When Zr$_{2}$HfCN$_{2}$ (space group #139) is calculated with PET-OMat-S (machine-learned potential), the elastic constant C44 is 129.0 GPa. We ran PET-OMAD-S (machine-learned potential) on TiSiC$_{2}$ (space group #186) and found that its elastic constant C44 is 52.64 GPa. When Ga3PAs2 (space group I-4m2) (on the lattice of In3PAs2) is calculated with GFN1-xTB (tight binding), the elastic constant C44 is 26.24 GPa, the Poisson's ratio (Hill average) is 0.153, the longitudinal speed of sound in a polycrystal is 3.876 km/s, the transverse speed of sound in a polycrystal is 2.480 km/s and the elastic Debye temperature is 268.6 K. When BaCaMn$_{2}$O$_{6}$ (space group #123) is calculated with CHGNet 0.3.0 (machine-learned potential) (remark: not the ground state), the elastic constant C44 is 48.54 GPa, the Poisson's ratio (Hill average) is 0.395, the longitudinal speed of sound in a polycrystal is 5.099 km/s, the transverse speed of sound in a polycrystal is 2.121 km/s and the elastic Debye temperature is 311.9 K. We ran MACE-MPA-0 (machine-learned potential) on CdIn$_{2}$S$_{4}$ (space group #82) and found that its elastic constant C44 is 26.79 GPa, its Poisson's ratio (Hill average) is 0.269, its longitudinal speed of sound in a polycrystal is 3.602 km/s, its transverse speed of sound in a polycrystal is 2.025 km/s and its elastic Debye temperature is 223.7 K. When CdIn2S4 (phase not stated) is measured, the Debye temperature is 422 K (150 K, calorimetric, effective value at the stated temperature). We ran SevenNet-l3i5 (machine-learned potential) on Cd$_{6}$S$_{5}$Te (space group #156) and found that its elastic constant C44 is 13.01 GPa, its Poisson's ratio (Hill average) is 0.365, its longitudinal speed of sound in a polycrystal is 3.788 km/s, its transverse speed of sound in a polycrystal is 1.747 km/s and its elastic Debye temperature is 193.8 K. When HfNbN$_{2}$ (space group #187) is calculated with MACE-MPA-0 (machine-learned potential), the elastic constant C44 is 64.69 GPa, the Poisson's ratio (Hill average) is 0.371, the longitudinal speed of sound in a polycrystal is 5.142 km/s, the transverse speed of sound in a polycrystal is 2.330 km/s and the elastic Debye temperature is 332.2 K. When IrCu$_{2}$Al$_{3}$ (space group #123) is calculated with PET-OMat-S (machine-learned potential), the elastic constant C44 is 93.02 GPa and the Poisson's ratio (Hill average) is 0.400. When Re3Sb2S3 (space group P-62m) is calculated with PET-OMAD-S (machine-learned potential), the elastic constant C44 is 72.87 GPa. When TiWCo$_{3}$Al$_{3}$ (space group #115) is calculated with PET-OMat-S (machine-learned potential), the elastic constant C44 is 83.48 GPa and the Poisson's ratio (Hill average) is 0.360. When ScGa$_{2}$N$_{3}$ (space group #156) is calculated with PET-OMat-S (machine-learned potential), the elastic constant C44 is 57.75 GPa. We ran PET-OMat-S+D3(BJ) (machine-learned potential) on GaAlAsSb (space group #160) and found that its elastic constant C44 is 28.19 GPa. When WSn$_{2}$ (space group #180) is calculated with DFT-PBEsol, the elastic constant C44 is 66.00 GPa, the Poisson's ratio (Hill average) is 0.282, the longitudinal speed of sound in a polycrystal is 4.506 km/s, the transverse speed of sound in a polycrystal is 2.484 km/s and the elastic Debye temperature is 307.9 K. When Hf$_{2}$Mo$_{3}$C$_{5}$ (space group #166) is calculated with PET-MAD-S 1.6 (machine-learned potential), the elastic constant C44 is 190.9 GPa. When KNaGe$_{7}$ (space group #156) is calculated with PET-OMat-S (machine-learned potential), the elastic constant C44 is 13.07 GPa. When Fe$_{3}$Mn (space group #166) is calculated with MEAM (force field), the elastic constant C44 is 66.73 GPa, the Poisson's ratio (Hill average) is 0.291, the longitudinal speed of sound in a polycrystal is 5.910 km/s, the transverse speed of sound in a polycrystal is 3.208 km/s and the elastic Debye temperature is 467.2 K. We ran PET-OMAD-S (machine-learned potential) on GaAl2SbAs2 (space group P3m1) and found that its elastic constant C44 is 29.31 GPa. When SnSi5 (space group P3m1) is calculated with GFN1-xTB (tight binding), the elastic constant C44 is 30.08 GPa, the Poisson's ratio (Hill average) is 0.300, the Vickers hardness (empirical estimate) is 5.303 GPa, the longitudinal speed of sound in a polycrystal is 6.335 km/s, the transverse speed of sound in a polycrystal is 3.384 km/s and the elastic Debye temperature is 393.6 K. When TaW$_{2}$Mo$_{3}$C$_{6}$ (space group #156) is calculated with MACE-MPA-0 (machine-learned potential), the elastic constant C44 is 125.1 GPa, the Poisson's ratio (Hill average) is 0.320, the longitudinal speed of sound in a polycrystal is 7.186 km/s, the transverse speed of sound in a polycrystal is 3.701 km/s and the elastic Debye temperature is 563.7 K. We ran DFT-PBE on Ag and found that its elastic constant C44 is 41.46 GPa, its Poisson's ratio (Hill average) is 0.363, its longitudinal speed of sound in a polycrystal is 3.561 km/s, its transverse speed of sound in a polycrystal is 1.651 km/s and its elastic Debye temperature is 212.0 K. In the lab, Ag (Fm-3m) shows a C44 of 45.4 GPa (cubic, 298 K), a Poisson's ratio of 0.37 (fcc, 298 K), a longitudinal speed of sound of 3.65 km/s (isotropic), a transverse speed of sound of 1.6 km/s (isotropic) and a Debye temperature of 212 K (from elastic constants). We ran BLYP on Mo and found that its elastic constant C44 is 80.87 GPa. In experiments on it, the C44 is 110 GPa (bcc). When RuCoSi$_{4}$ (space group #123) is calculated with PET-OMat-S (machine-learned potential), the elastic constant C44 is 72.79 GPa. We ran PET-OMat-S (machine-learned potential) on PtIrGeSi (space group P4mm) and found that its elastic constant C44 is 86.88 GPa and its Poisson's ratio (Hill average) is 0.378. When Zr$_{2}$CuZnSi$_{4}$ (space group #115) is calculated with PET-OMAD-S (machine-learned potential), the elastic constant C44 is 106.4 GPa.